Calculated properties

r2SCAN + spin-orbit coupling predicts that orthorhombic NiRhPd14 in Amm2, No. 38 has a Rh orbital magnetic moment (spin quantization axis along b) of 0.107 μ_B and a μ_orb of Rh (spins ∥ c) of 0.105 μ_B.
r2SCAN + spin-orbit coupling predicts that tetragonal CaMnO3 has a m_orb(Mn) for M ∥ [1 −1 0] of -0.016 μ_B and a m_orb(Mn) for M ∥ [110] of -0.015 μ_B.